formula  case  theory  remark  result
bare Ru(0001)  surface Ru atom (bonded to H and 9 Ru; level with the adsorbate-free surface's top heavy atom; one of 6 alike) beside reacted SiH3(NiPr2) (split into C6H14NSi (on Ru) and 3 × H (on Ru)), coverage 0.99 per nm²  r²SCAN ΔSCF on r²SCAN+rVV10 geometries  its lab check passed, but had no case like this; other products may be lower  core-level Ru 3d5/2 binding energy (from the Fermi level, calibrated to one measured line) 279.69 eV; core-level Ru 3d5/2 binding-energy shift (relative to the substrate's own line) -0.31 eV; initial-state part of the Ru 3d5/2 shift (relative to the substrate's own line) -0.24 eV; final-state (screening) part of the Ru 3d5/2 shift (relative to the substrate's own line) -0.07 eV
RuAl(110) (clean surface)  Ru atom (bonded to 4 O, and to 2 Al and 2 Ru of the surface) of intact adsorbed RuO4, adsorbed at an areal density of 1.00/nm²  PBEsol ΔSCF on r²SCAN+rVV10 geometries  its lab check passed, but had no case like this; partly dissociated, with a bond stretched by over 18%; its calibration, in a metal, may not carry over; at best metastable, as a reacted form is lower; less sure for a transition metal in a compound  core-level Ru 3d5/2 binding energy (from the Fermi level, calibrated to one measured line) 279.55 eV